Computed values

Crystal  Symmetry  System  Method  Remark  CQ(⁷³Ge) [MHz]  Voronoi spin population of the atom [electrons]
rutile GeO2  P42/mnm  Os on Ge's site, charge +1, spin 3/2, about D2h symmetry, nucleus: Ge with 6 O at 1.87 to 1.95 Å, 3.48 Å from the atom with the most spin, mean of 4 alike  PBEsol on HSE06 geometries  the ground state is unsure; not a gapped ground state in this method  17.6  0.004